Computed values

Y₆RuIr₅ (space group Immm, orthorhombic); DFT (r2SCAN); elastic constant C11 206 GPa; elastic constant C12 115 GPa; elastic constant C13 89.5 GPa; elastic constant C22 181 GPa; elastic constant C23 115 GPa; elastic constant C33 206 GPa
B1 yttrium phosphide; DFT (r2SCAN); elastic constant C11 208 GPa; elastic constant C12 31.1 GPa; elastic constant C44 52.2 GPa
MoMn2P12 (space group C2/c); DFT (r2SCAN); elastic constant C44 120 GPa; elastic constant C55 152 GPa; elastic constant C66 134 GPa; elastic constant C15 10.4 GPa; elastic constant C25 10.4 GPa; elastic constant C35 -8.6 GPa
Ba₄Mg₃In (space group P4/mmm, tetragonal); DFT (r2SCAN); elastic constant C11 27.0 GPa; elastic constant C12 14.1 GPa; elastic constant C13 14.6 GPa; elastic constant C33 25.3 GPa; elastic constant C44 19.0 GPa; elastic constant C66 19.3 GPa
La2(C3H2O6)3·6H2O (space group R32); r2SCAN+rVV10; elastic constant C11 58.3 GPa; elastic constant C12 40.1 GPa; elastic constant C13 29.1 GPa; elastic constant C33 40.9 GPa; elastic constant C44 21.5 GPa; elastic constant C14 -5.4 GPa
CaPdPb (space group P-62m, hexagonal); DFT (r2SCAN); elastic constant C11 111 GPa; elastic constant C12 47.7 GPa; elastic constant C13 55.7 GPa; elastic constant C33 65.0 GPa; elastic constant C44 35.3 GPa
TiV₄W₅ (space group P4/mmm, tetragonal); DFT (r2SCAN); elastic constant C11 343 GPa; elastic constant C12 200 GPa; elastic constant C13 188 GPa; elastic constant C33 341 GPa; elastic constant C44 40.3 GPa; elastic constant C66 36.6 GPa
NiNF (space group P-3m1, trigonal); r2SCAN+rVV10; elastic constant C11 196 GPa; elastic constant C12 62.1 GPa; elastic constant C13 36.0 GPa; elastic constant C33 76.9 GPa; elastic constant C44 27.9 GPa; elastic constant C14 1.2 GPa
In3AsSe3 (space group Cm); r2SCAN+rVV10; elastic constant C44 21.6 GPa; elastic constant C55 14.1 GPa; elastic constant C66 10.9 GPa; elastic constant C15 0.3 GPa; elastic constant C25 3.1 GPa; elastic constant C35 -9.4 GPa
Sr₂Mn₂O₄Te (space group Pnma, orthorhombic); DFT (r2SCAN); elastic constant C44 26.4 GPa; elastic constant C55 45.4 GPa; elastic constant C66 33.7 GPa
Sc₂NbCrC₃ (space group Cmcm, orthorhombic); DFT (r2SCAN); elastic constant C44 104 GPa; elastic constant C55 97.6 GPa; elastic constant C66 119 GPa
zirconium diarsenide (ZrAs₂) (space group P4/nmm, tetragonal); DFT (r2SCAN); elastic constant C11 199 GPa; elastic constant C12 94.4 GPa; elastic constant C13 61.1 GPa; elastic constant C33 229 GPa; elastic constant C44 29.3 GPa; elastic constant C66 99.1 GPa
Ni3Pt2 (space group Pm); DFT (r2SCAN); elastic constant C44 103 GPa; elastic constant C55 68.2 GPa; elastic constant C66 91.5 GPa; elastic constant C15 -7.5 GPa; elastic constant C25 -14.6 GPa; elastic constant C35 44.1 GPa
LaSiF (space group Cmcm, orthorhombic); DFT (r2SCAN); elastic constant C11 143 GPa; elastic constant C12 70.3 GPa; elastic constant C13 52.2 GPa; elastic constant C22 136 GPa; elastic constant C23 66.7 GPa; elastic constant C33 174 GPa
Cu₃AsSe₄ (space group Pmn2₁, orthorhombic); DFT (r2SCAN); elastic constant C11 106 GPa; elastic constant C12 53.5 GPa; elastic constant C13 39.4 GPa; elastic constant C22 107 GPa; elastic constant C23 40.0 GPa; elastic constant C33 133 GPa
Ag₄Zn₂Al (space group Cmmm, orthorhombic); DFT (r2SCAN); elastic constant C11 110 GPa; elastic constant C12 95.6 GPa; elastic constant C13 78.9 GPa; elastic constant C22 133 GPa; elastic constant C23 72.8 GPa; elastic constant C33 119 GPa